Calculations on InAs (space group F-43m) (relaxed [100] tensile loading at a fixed hydrostatic pressure of 8 GPa, with the pressurized crystal as the stress and strain reference) with DFT (r2SCAN) (remark: past the first instability in r2SCAN) yield a minimum eigenvalue of the acoustic tensor at 20% tensile strain of -2.0 GPa, a minimum eigenvalue of the acoustic tensor at 22.5% tensile strain of -3.4 GPa, a minimum eigenvalue of the acoustic tensor at 25% tensile strain of -4.6 GPa and a minimum eigenvalue of the acoustic tensor at 27.5% tensile strain of -5.4 GPa.
Calculations on the reaction Pt(CH3)2(cod)* + H* → Pt(CH3)(cod)* + CH4* on Pt(111) (cod: 1,5-cyclooctadiene) with r2SCAN+rVV10//rev-vdW-DF2 (remark: the same calculation in rev-vdW-DF2 missed its lab check) yield an activation energy relative to the separately adsorbed reactants of 0.91 eV.